Simulation summary

SevenNet-l3i5+D3(BJ) (machine-learned potential) run on ordered Cd0.5Zn0.5O (space group Cmmm), neutral O vacancy (V_O) (next to 2 Zn), 32-atom cell, from the pure elements finished: defect formation energy = 3.3 eV
r2SCAN+rVV10 run on barium iron tantalate (space group Fm-3m), neutral Fe vacancy (V_Fe), 40-atom cell, from the pure elements (remark: not the ground state) finished: defect formation energy = 8.4 eV
DFT-HSE06 run on Cu3SiTe4 (space group I-42m), neutral Cu vacancy (V_Cu) (site 2 of 2), 32-atom cell, from the pure elements (remark: doubtful: it includes the strain energy of another functional's geometry) finished: defect formation energy = 1.2 eV
SevenNet-0 (machine-learned potential) run on ordered Cd0.5Hg0.25Zn0.25S (space group P1), neutral Hg vacancy (V_Hg), 32-atom cell, from the pure elements finished: defect formation energy = 2.1 eV
SevenNet-0+D3(BJ) (machine-learned potential) run on ordered In0.5Al1.5BP3 (space group P3m1), neutral Al vacancy (V_Al) (site 2 of 3), 36-atom cell, from the pure elements finished: defect formation energy = 2.2 eV
DFT-HSE06 run on ordered In0.4Ga0.6As0.8Sb0.2 (space group Cm), neutral Ga vacancy (V_Ga) (next to 2 As and 2 Sb), 30-atom cell, from the pure elements (remark: doubtful) finished: defect formation energy = 3.5 eV
SevenNet-0 (machine-learned potential) run on Zr5Pb3O (space group P63/mcm), neutral Pb vacancy, 36-atom cell, from the pure elements finished: defect formation energy = 2.0 eV
DFT-r2SCAN run on CuAl5 (space group P-3m1), neutral interstitial O atom (O_i), 24-atom cell, Cu-rich (remark: doubtful) finished: defect formation energy = -3.8 eV
optB88-vdW run on Zn2BiSbO6 (space group R-3), neutral Zn-on-Sb antisite, 40-atom cell, from the pure elements (remark: doubtful: it includes the strain energy of another functional's geometry) finished: defect formation energy = 1.9 eV
SevenNet-0 (machine-learned potential) run on SrCa6Mg2 (space group P4/mmm), neutral Sr vacancy (V_Sr), 36-atom cell, from the pure elements finished: defect formation energy = 1.2 eV
DFT-HSE06 run on Ba2MgAu4Si3 (space group P-4m2), neutral Si vacancy (V_Si) (4-fold site), 40-atom cell, from the pure elements (remark: doubtful: it includes the strain energy of another functional's geometry) finished: defect formation energy = 1.0 eV
DFT-r2SCAN run on Cd4HgZnTe6 (space group Cm), neutral Zn-on-Te antisite defect (Zn_Te) (site 5 of 6), 36-atom cell, from the pure elements finished: defect formation energy = 2.7 eV
DFT-PBEsol run on Ir2RhGa6 (space group P-3m1), neutral Ga-on-Rh antisite defect (Ga_Rh), 36-atom cell, from the pure elements (remark: doubtful) finished: defect formation energy = 1.3 eV
DFT-PBEsol run on Pt2Cu (space group P-1), neutral Cu vacancy (V_Cu) (next to 4 Cu and 8 Pt), 36-atom cell, Pt-rich finished: defect formation energy = 1.0 eV
PET-OMat-S (machine-learned potential) run on Pd7AlGe2 (space group I4/mmm), neutral Pd vacancy (V_Pd) (11-fold site), 30-atom cell, from the pure elements finished: defect formation energy = 1.4 eV
DFT-HSE06 run on Ti2VC (space group P63/mmc), neutral C vacancy, 32-atom cell, from the pure elements (remark: doubtful: it includes the strain energy of another functional's geometry) finished: defect formation energy = 1.9 eV